When Cs2Rb2V2O7 (C2/m) is calculated with r2SCAN, the number of electrons in occupied 5p states per Cs atom is 5.9, the centre of gravity of the occupied Cs 5p states with respect to the top of the valence band is -6.29 eV, the number of electrons in occupied 4p states per Rb atom is 6.0, the centre of gravity of the occupied Rb 4p states with respect to the top of the valence band is -9.00 eV, the number of electrons in occupied 3d states per V atom is 3.0 and the centre of gravity of the occupied V 3d states with respect to the top of the valence band is -2.48 eV.
When CdZnNi2F8 (Cmmm) is calculated with r²SCAN+U, the ⟨μ_spin(Ni)⟩ including induced moments is 2 μB.
We ran r2SCAN on szaibelyite (Mg2[B2O4(OH)](OH)) and found that its bulk-to-shear modulus ratio is 1.74, its longitudinal acoustic velocity is 8.34 km s⁻¹, its transverse sound velocity is 4.76 km s⁻¹, its vm is 5.29 km s⁻¹, its Debye temperature TD is 773 K and its theoretical minimum κL is 2.4 W m-1 K-1.
When C14S4F8 (P2_1/c) is calculated with r²SCAN+rVV10, the C–F nearest-neighbor distance is 1.33 Å, the shortest C–C distance is 1.34 Å and the C–S nearest-neighbor distance is 1.75 Å.